Calculated properties

crystal & space group & theory & remark & result \\
\hline
Ge$_{3}$S$_{5}$Se & No. 156 & PBE+D3(BJ) & without LO-TO splitting & highest-frequency Γ mode without LO–TO splitting 397 cm-1 \\
In$_{2}$GaAlS$_{6}$ & No. 187 & HSE06@PBE & - & calculated minimum direct band gap 1.317 eV \\
CuPO$_{2}$ & No. 99 & DFT (PBEsol) & - & DOS within ~0.2 eV of E$_{F}$ 0.261 states/eV per atom; average band velocity magnitude at E$_{F}$ 6.155 10⁵ m/s \\
vanadium(III) nitride (VN) & No. 186 & CHGNet 0.3.0 (machine-learned potential) & doubtful: it relaxed to a cell whose proportions differ from the given one's by over 8% & E − E(WC-type) 217.7 meV per atom \\